Simulation summary

Task: estimate the HSE result for Ti₂SrBa₂O₇ (space group I4/mmm).
Answer: net spin moment 0.0 μB/atom

Q: What does r²SCAN give for H10B2N2 (space group Pc)?
A: The net spin moment is 0.0 μB/atom.

Q: What does r²SCAN give for NbHfC (space group Pmn2₁)?
A: The net spin moment is 0.0 μB/atom.

Task: estimate the r²SCAN+rVV10 result for CaBa₂As₂ (space group P2₁/c).
Answer: net spin moment 0.0 μB/atom

Q: What does HSE give for Bi₇Lu₈TeO₃₂ (space group C2)?
A: The net spin moment is 0.0 μB/atom.

Q: What does r²SCAN give for Ga₃V₁₂Ge (space group Pmmm)?
A: The net spin moment is 0.3 μB/atom.

Task: estimate the r²SCAN+rVV10 result for NaP₅ (space group Pnma).
Answer: net spin moment 0.0 μB/atom

Task: estimate the r²SCAN result for IrCo₄ (space group I4/m).
Answer: net spin moment 1.7 μB/atom

Q: What does r²SCAN give for Sn₇Ga₈CoF₄₀ (space group C2) (remark: the magnetic order is undecided)?
A: The net spin moment is 0.1 μB/atom.

Q: What does GGA-PBEsol give for MoScB₄ (space group Immm)?
A: The net spin moment is 0.0 μB/atom.

Q: What does r²SCAN+rVV10 give for CuYTe₂ (space group P3m1)?
A: The net spin moment is 0.0 μB/atom.

Q: What does HSE06+D3 give for AgCuHgGeTe4 (space group I-4)?
A: The net spin moment is 0.0 μB/atom.

Q: What does HSE give for GaCd₂AgS₄ (space group I4̄2m)?
A: The net spin moment is 0.0 μB/atom.

Task: estimate the r²SCAN+rVV10 result for Ba12Si3O5 (space group Ia-3d) (remark: the magnetic order is undecided).
Answer: net spin moment 0.0 μB/atom

Q: What does r²SCAN+U give for BeNi7Al16O32 (space group Cm)?
A: The net spin moment is 0.0 μB/atom.

Task: estimate the r²SCAN+rVV10 result for TaBa₂N₃ (space group C2/c).
Answer: net spin moment 0.0 μB/atom